formula & symmetry & system & theory & remark & result & measured \\
\hline
ThGeO4 & I41/amd & - & r2SCAN meta-GGA & - & density ρ 7.09 g/cm3; energy relative to competing phases -9 meV per atom; E_coh 6.55 eV/atom & density = 7.16 g/cm³ (zircon (β), X-ray density) \\
HfNb2C3 & P-3m1, No. 164 & - & PBEsol with the coupling to phonons & - & electronic specific heat coefficient γ 6.22 mJ/(mol K²) & - \\
beta-silver selenide & - & (101)-oriented surface & r2SCAN+rVV10 & - & ionisation energy 5.4 eV & - \\
BiAsTeSe2 & R3m, No. 160 & - & HSE06+D3 & - & V/N 26 Å³/atom & - \\
Ni3RuSi2 & P21/m, No. 11 & (210)-oriented surface, ISPIN = 1 & r2SCAN meta-GGA & - & surface energy per unit area 2.0 J/m^2 & - \\
Mn3FeS6 & R-3, No. 148 & - & r2SCAN meta-GGA & - & ΔE_f -0.8 eV/atom & - \\
ordered ZnSe0.75S0.25 & R3m, No. 160 & - & r2SCAN+rVV10 & - & κ_ph,a (300 K, r2SCAN BTE) 16.91 W/mK; b-axis lattice thermal conductivity at room temperature from the Boltzmann transport equation with r2SCAN 16.91 W/mK; κ_ph ∥ c (300 K, BTE, r2SCAN) 15.01 W/mK; thermal-conductivity-weighted median phonon mean free path at room temperature from r2SCAN BTE calculations 238.8 nm; mean κ_lat at room temperature with no phonon–isotope scattering (r2SCAN phonon BTE) 16.96 W/mK; Γ_4ph/Γ_total of heat-carrying phonons at room temperature (r2SCAN, BTE) 17.0 % & - \\
Sc4GeTe3 & Cmmm & - & Eliashberg theory (on r2SCAN's linear response, with PBEsol's spin-orbit correction) & - & Sommerfeld constant from r2SCAN with any spin-orbit coupling correction included 12.20 mJ/(mol K²); anisotropic Eliashberg T_c (r2SCAN, with any spin-orbit correction) 0.0 K; electron-phonon coupling strength from r²SCAN with any correction for spin-orbit interaction 0.27; T_c (iso. Eliashberg, r2SCAN, incl. any SOC correction) 0.0 K; λ × mean-squared phonon energy 106 meV²; ω_log (r2SCAN, with any SOC correction) 16.7 meV & - \\
HfSnO4 & P2/c, No. 13 & temperature: 300 & Boltzmann equation in r2SCAN & - & average lattice thermal conductivity at room temperature from the Boltzmann transport equation with r2SCAN 15.82 W/mK; lowest principal lattice thermal conductivity at room temperature from the phonon Boltzmann equation with r2SCAN force constants 12.35 W/mK; r2SCAN Boltzmann-transport lattice thermal conductivity anisotropy (highest/lowest direction) at room temperature 1.50; r2SCAN BTE mode-averaged phonon linewidth normalized by frequency at room temperature 1.08 %; relative coherence contribution to the lattice thermal conductivity at room temperature (BTE, r2SCAN) 1.94 % & - \\
ZrNi2Be3 & P6/mmm, No. 191 & - & r2SCAN+rVV10 & the magnetic order is undecided & site magnetic moment (max.) 0.08 Bohr magnetons; saturation magnetisation μ_0M_s 0.06 T; absolute value of the spin polarization at E_F 17 %; energy of the lowest non-ferromagnetic order relative to the ferromagnetic state 2 meV per magnetic atom & - \\
SrCaCu2O4 & P4/mmm, No. 123 & - & r2SCAN+U & - & ΔE_f -2.0 eV/atom & - \\
MnCo8 & I4/mmm, No. 139 & - & r2SCAN meta-GGA & - & rigidity modulus 81 GPa; elastic modulus (E) 214 GPa & - \\
RhAs2 (rhodium diarsenide) & P21/c, No. 14 & temperature: 300, grain: 20, mass of: As, mass: 28.1 & Boltzmann equation in the hybrid HSE06, with As's mass set to 28.1 & - & mean LTC at room temperature and 20 nm grain size from BTE calculations with the HSE06 hybrid functional after changing one element's atomic mass 6.90 W/mK & - \\
Sc5As2 & C2/c & - & r2SCAN meta-GGA & - & V/N 21 Å³/atom & - \\
AgZn2InS4 & I-4, No. 82 & (110)-oriented surface & r2SCAN meta-GGA & - & surface energy per unit area 0.8 J/m^2 & - \\
FeCo5 & Cmmm, No. 65 & - & r2SCAN meta-GGA & - & rigidity modulus 79 GPa; elastic modulus (E) 210 GPa & - \\